Calculated properties

## wurtzite GaN [P63mc, no. 186], vacancy–zinc defect pair (V_Ga–Zn_Ga), charge -1, spin 3/2, about C1 symmetry, nucleus: Ga with 4 N at 1.93 to 1.95 Å, 5.16 Å from the atom with the most spin
r2SCAN on HSE06 geometries results
remark: the sign means little, as η is near 1
e²qQ/h for ⁶⁹Ga: -8.47 MHz

## β-Ga2O3 [C2/m], Al on Ga's site next to Ca on Ga's site, charge +1, spin 1, on the Ga site with 6 O at a mean 2.00 Å and the Ga site with 6 O at a mean 2.00 Å, about C1 symmetry, nucleus: Ga with 6 O at 1.93 to 2.07 Å, 2.07 Å from the atom with the most spin
PBEsol on HSE06 geometries results
e²qQ/h for ⁶⁹Ga: 10.4 MHz
spin density integrated over the atom's Voronoi cell: -0.004 electrons